Simulation summary

| Formula | Space group | Case | Functional | Remark | Result |
|---|---|---|---|---|---|
| monoclinic ordered In0.25Al0.75N | Cm | interchange of one Al atom and one In atom, charge: 0 | r2SCAN meta-GGA | - | antisite pair formation energy (nearby sites) -0.86 eV |
| Zn0.491Cd0.509S | F-43m | random-alloy phase | r2SCAN meta-GGA | - | formation energy from the elements -0.9 eV per atom |
| monoclinic Br4CaV | C2/m | - | r2SCAN+U+rVV10 | - | single-layer electron affinity 3.00 eV; monolayer thickness t (top to bottom atomic plane) 3.15 Å; monolayer strain on release from the crystal 0.0 %; interlayer distance in the bulk crystal 6.26 Å; shortest interatomic distance between layers 3.82 Å |
| hexagonal AlLa3MgS7 | P6_3 | Zr(La) defect | r2SCAN with HSE06 band edges | - | full width at half maximum of the emission band at room temperature for hole capture at charge 0 0.38 eV |
| C12H10Dy2O16 | P-1 | (1-10) surface, ending in HO over H and H | r2SCAN+rVV10 | - | displacement of surface hydrogen atoms away from the middle of the slab -0.37 Å; displacement of surface oxygen atoms away from the middle of the slab -0.30 Å |
| monoclinic ordered Hf0.5Zr0.5O2 | Pc | Ga(Hf) defect, ordered alloy | HSE06 hybrid DFT | the host may rearrange around Ga_Hf(+1) | ε(+1/0) − E_v 0.55 eV; E_c − ε(+1/0) 5.04 eV |
| tetragonal Al8Cu4Er(110) surface | I4/mmm | top layer half a layer of ErCu2, then 2 Al | r2SCAN meta-GGA | - | work function φ 3.7 eV |
| tetragonal Co5Ni4(100) surface | I4/mmm | top layer half a layer of CoNi2, then Co2Ni | r2SCAN meta-GGA | - | half the trace of the surface stress tensor (tensile positive) 2.1 N/m |